Computed values

TiPd2 (space group I4/mmm), Sb substituting for Pd, 1 in 18 by DFT-r2SCAN -> energy of substitution -0.3 eV
intermetallic Co$_2$FeNi (space group Pmm2) by MEAM (force field) -> average volume per atom 11 Å^3/atom